At the r2SCAN with HSE06 band edges level, Ni on Mg's site in La2MgGeO6 (R-3) (remark: further charges may be stable) shows an E(0/2+) - E_VBM of 1.53 eV, an E_CBM - E(0/2+) of 4.46 eV, an E(2−/0) - E_VBM of 4.93 eV and an E_CBM - E(2−/0) of 1.07 eV.
According to r2SCAN with HSE06 band edges, the Al_Sn defect in cubic BaSnO3 (Pm-3m, cubic) has an E(−/0) - E_VBM of 1.03 eV and an E_CBM - E(−/0) of 1.48 eV.